With r²SCAN, we obtain for substitutional Sb on the Ge site in rutile GeO2 (P4_2/mnm, No. 136) (q = +1) a q_Bader(O) averaged over 6 atoms 2.0 Å from the defect center of -1.28 e, a q_Bader(Ge) averaged over 2 atoms 2.9 Å from the defect center of 2.59 e, a q_Bader(O) averaged over 4 atoms 3.3 Å from the defect center of -1.29 e and a q_Bader(O) averaged over 3 atoms 3.5 Å from the defect center of -1.29 e. With r2SCAN-D4//rev-vdW-DF2, we obtain for the sublimation 1/2 Ga2(mmp)2Cl4(s) → GaC5Cl2H11O2(g) (molecular solid, P21/c, 2 f.u. per primitive cell) (remark: the same calculation in rev-vdW-DF2 missed its lab check on differences between like compounds) an energy of sublimation in the static-lattice approximation of 152.0 kJ mol⁻¹ and an enthalpy change on sublimation at 298 K of 146.1 kJ mol⁻¹. Calculations on polar orthorhombic HfO2 (space group Pca2_1) with 12.5% of the cations replaced by In and 12.5% by Ta (σ = 0, Hf24In4Ta4O64 SQS (one configuration), monodomain, direction 1 = longest axis, direction 3 = +P defined from the fluorite structure) with GGA-PBEsol (remark: not checked against measurements) yield an elastic tensor component C44 of 86 GPa, an elastic tensor component C55 of 82 GPa and an elastic tensor component C66 of 121 GPa. With RPBE, we obtain for V_O near the Si4O5N2/Si(001) interface (0.3 Å into the amorphous Si4O5N2 from interface 1, total charge 0, reaction: Si-Si + HF → Si-F + H-Si) (remark: one path at one site in one model; the reactants have a lower arrangement; not checked against measurements) a forward energy barrier of 0.36 eV and an energy of reaction (final minus initial state) of -1.95 eV. Calculations on Pca21-phase HfO2 in which Zr fills adjacent cation planes normal to b in turn, on 50% of the cation sites (uniform switching with interconversion of polar and spacer layers, Hf16Zr16O64 supercell, no external stress) with r²SCAN (remark: the same calculation in r2SCAN+rVV10 missed its lab check; another path to the same state is lower; real films switch at far lower fields) yield a forward intrinsic coercive field (maximum-slope estimate from the switching path) of 14.1 MV/cm and an intrinsic coercive field from the maximum slope of the switching path, backward of 13.9 MV/cm. Calculations on Ag2Y (I4/mmm, No. 139) (r2SCAN-relaxed structure) with r2SCAN + Boltzmann transport with a constant mean free path (remark: this method missed its lab check) yield a weak-field ordinary Hall coefficient at 295 K with the magnetic field along the a axis of -3.04 ×10⁻¹⁰ m³/C, an ordinary Hall coefficient R_0 in the low-field limit (T = 295 K, H ∥ c, negative for electrons) of 3.31 ×10⁻¹⁰ m³/C and an ordinary Hall effect (OHE) coefficient averaged over orientations at 295 K (weak field, negative for electrons) of -0.927 ×10⁻¹⁰ m³/C. With HSE06 ΔSCF on r2SCAN geometries, we obtain for an O atom (neighbours In at 2.13 Å (which has 5 O), In at 2.21 Å (5 O), In at 2.23 Å (6 O), In at 2.27 Å (6 O); 2.52 Å from the defect) at interstitial H (charge -1; as H on metal; nearest metals Zn at 1.5 Å, In at 2.0 Å, In at 3.3 Å, Zn at 3.6 Å and In at 3.7 Å) in amorphous multicomponent oxide with In, Ga and Zn cations in a mole ratio of 1:1:2 (remark: not checked against measurements; a learned potential made the glass; usually not the lowest form at this charge; includes a lasting rearrangement of the glass; without the cell's charged background, about 0.2 eV higher per unit of positive charge) an O 1s XPS binding energy shift vs. the mean over O atoms in the defect-free film of -0.77 eV. With r2SCAN+rVV10, we obtain for a free-standing (011) film of 8 cation layers cut from monoclinic (P21/c) ZrO2 (with 3 HCl taken up on each face per 38 Å² cell) (remark: not checked against measurements) a mean cation–chlorine bond length for 1-fold coordinated surface chlorine of 2.52 Å, an average Bader charge of surface Cl bonded to 1 cation of -0.67 e, a mean surface M–(μ_2-Cl) bond distance of 2.54 Å, an average q_Bader of surface Cl bound to 2 cations of -0.66 e, a mean surface M–(μ_3-O) bond distance of 2.10 Å and an average q_Bader of surface O bound to 3 cations of -1.30 e. With r²SCAN, we obtain for a free-standing 2.18 nm thick (111) film of NiSi2 (Fm-3m) (21 atomic layers, both faces Si-terminated and cut 0.78 Å above the next Ni layer, 300 K, current along [10-1]) (remark: not checked against measurements) a ballistic-limit G/W of 13.4 G₀/nm, a ballistic conductance per unit area of 0.478 ×10¹⁵ S/m², a ballistic conductance per unit area relative to bulk of 0.867 and a σ/σ_bulk (same constant τ) of 0.710. With ωB97M-V//ωB97X-D3(BJ), we obtain for the gas-phase dissociation InH(OEt)⁺ → In(OEt)⁺ + H (remark: not checked against measurements) a dissociation energy at 0 K of 2.32 eV. With PBE0-D3(BJ)//ωB97X-D3(BJ), we obtain for the gas-phase dissociative electron attachment e⁻ + VO2(OH) → VO(OH) + O⁻ (remark: not checked against measurements) a thermochemical threshold E_th(0 K) of 3.98 eV. Calculations on the third transition state in the aqueous cleavage of the Ga-O bond of Ga(OH)2(H2O)-OGa(OH)2(H2O) (a cluster model of Ga2O3) by HF2⁻ with NH4⁺ (3 further explicit waters, etchant at 1 mol/L, its parts already together, a path on which the metal first binds the new group; at this point: Ga-O breaks) with ωB97M-V/SMD//B3LYP-D4 yield a Wiberg index of the scissile Ga–O bond to the leaving group of 0.09, a partial charge on the central Ga from IAO population analysis of 1.42 e and an IAO partial charge of the leaving oxygen atom of -0.86 e.